Crystal	Symmetry	System	Theory	Remark	Result
Ag₂ZnSiSe₄	Pc	-	r2SCAN+rVV10	-	modulus of rigidity (G) 16 GPa; modulus of elasticity 45 GPa
Co₃Al₄	R3̄m	(0001) face	r²SCAN	-	E_surf 1.8 J/m2
Na3AlSe3	P21/c	-	r²SCAN	-	electronic contribution to the dielectric constant from r2SCAN 3.95
Ca6Cu2Sn7	C2/m	-	HSE06	-	computed bandgap energy 0.0 eV
NiGe(BO₃)₂	R3̄	-	r2SCAN+U	the magnetic order is undecided	maximum magnetic moment on an individual atom 1.74 μ_B; μ_0M 0.27 T; FM stabilisation energy against the most favourable competing order 0.0 meV per magnetic atom
rutile TaO₂	P4₂/mnm	(210) face	r²SCAN	-	E_surf 1.4 J/m2
Ba₂Ca(BO₃)₂	C2/m	-	PBEsol ΔSCF	-	Stokes shift of the Ce³⁺ emission 0.44 eV
Ba₄InTaO₈	Cmmm	-	r²SCAN	-	bulk modulus B_0 111 GPa
double perovskite Ca₂MgWO₆	-	-	the study of doping limits (r2SCAN, against HSE06's band edges)	-	n-type doping limit (E_CBM − E_F) 0.05 eV; E_F − E_V at the p-type doping limit 1.73 eV
Ti₂Ta₂In	R3̄m	-	r²SCAN	-	maximum magnetic moment on an individual atom 0.64 μ_B; μ_0M 0.00 T; abs((N_↑ − N_↓)/(N_↑ + N_↓)) at E_F 0.00 %; FM stabilisation energy against the most favourable competing order -10 meV per magnetic atom
BaPd₃Sb	Imma	(031) face	r2SCAN+rVV10	-	E_surf 1.1 J/m2
Ba2CoO4	P21/c	-	r²SCAN	-	ΔH_f -2.3 eV/atom
BaGdO₂	R3̄m	argon at an interstitial site (Arᵢ)	r²SCAN	with one O atom pushed out of its site	volume change on inserting one Ar atom 38.5 Å^3
Na₂NbI₆	R3̄	-	r2SCAN+rVV10	-	barrier height for layer gliding 1.89 meV/Å²; sliding energy barrier (higher value if there are two interlayer gaps) 1.89 meV/Å²
C40 NbSi2	P6222	(0001) surface	r²SCAN	-	E_surf 2.4 J/m2
SrSbO2Cl	Cmcm	-	r2SCAN+rVV10	or more	m_h* along the heaviest direction 50 m₀
Mn₆Co₅Ga	Cmmm	(132) face	r²SCAN	-	E_vac − E_F 4.3 eV
3R-CuRhO₂	-	-	r²SCAN	-	D_calc 7.04 g/cm³; energy relative to competing phases -36 meV per atom; cohesion energy 4.56 eV/atom
SmAgO₂	R3̄m	-	r²SCAN	4f moments left out	total magnetic moment per atom 0.0 Bohr magnetons per atom
V8GaC4	C2/m	dilute Mn solute	r²SCAN	-	E_sol(Mn) 0.08 eV; manganese solution energy E_sol at saturation 0.23 eV; volume change per Mn solute atom 0.3 Å^3
SrAl₂SiO₃N₂	P2₁2₁2₁	-	a search for hops corrected in HSE06 (with a learned potential, which alone relaxed some or all structures)	-	HSE06 migration barrier of interstitial Cu along the lowest-energy path 1.132 eV
UNbC₂	R3̄m	-	r²SCAN	-	computed bandgap energy 0.0 eV
LiLa4CoO8	Cmmm	-	r²SCAN	-	total magnetic moment per atom 0.0 Bohr magnetons per atom
Ba₄ThO₆	R3̄c	-	r²SCAN	-	D_calc 6.61 g/cm³; energy relative to competing phases 79 meV per atom; cohesion energy 5.92 eV/atom